Simulation summary

Q: What does r2SCAN give for Hf5Rh2In4 (space group Pbam) (relaxed using the r2SCAN functional, c the shortest axis and b the longest)?
A: The Sharvin conductance per unit area through the (001) plane is 0.363 ×10¹⁵ S/m², the Sharvin conductance per unit area through the (100) plane is 0.124 ×10¹⁵ S/m², the Sharvin conductance per unit area through the (010) plane is 0.0769 ×10¹⁵ S/m², the Sharvin conductance per unit area through the (110) plane is 0.118 ×10¹⁵ S/m², the Sharvin conductance per unit area through the (101) plane is 0.337 ×10¹⁵ S/m² and the Sharvin conductance per unit area through the (011) plane is 0.357 ×10¹⁵ S/m².

Task: estimate the harmonic transition-state theory on rev-vdW-DF2 result for the decomposition of surface-bound CH3CH(CH3)NC(CH3)NC(CH2)CH2 to surface-bound CH3C(CH3)NC(CH3)NC(CH2)CH2 and hydrogen adatom on Cu(111) (remark: this method missed its lab check on barriers).
Answer: log10 of the forward rate constant in s⁻¹ at 200 °C 1.7, log10 of the forward rate constant in s⁻¹ at 300 °C 3.7, log10 of the forward rate constant in s⁻¹ at 400 °C 5.1 and log10 of the reverse rate coefficient in s⁻¹ per surface site at 300 °C, for unit coverages of the reacting species 7.2

Task: estimate the r²SCAN+rVV10 result for wurtzite Al0.75Sc0.25N with Ca on 4.17% of the cation sites and Si on 4.17% of the cation sites (stress-free, one quasi-random Al32Sc12Si2Ca2N48 cell).
Answer: density 3.355 g cm⁻³, effective IR-active phonon frequency for E ⊥ c 609 cm-1 and c-axis effective polar phonon wavenumber 502 cm-1

Task: estimate the r2SCAN result for oxygen interstitial in low-density a-InGaZnO4 with a density of 4.75 g cm⁻³ (at a site where it rests at charge 0 as a peroxide ion, with O bonded to Zn at 1.95 Å, In at 2.15 Å, and O bonded to Zn at 2.12 Å, In at 2.29 Å, In at 2.31 Å) (remark: a learned potential made the glass; not checked against measurements, and a related check on crystals missed; a single hole may be bound too weakly; one site in one model).
Answer: (0/−1) defect level below the bottom of the conduction band 0.76 eV, (−1/−2) defect level below the bottom of the conduction band 0.99 eV, (0/−1) defect level above the top of the valence band 0.84 eV and (−1/−2) defect level above the top of the valence band 0.61 eV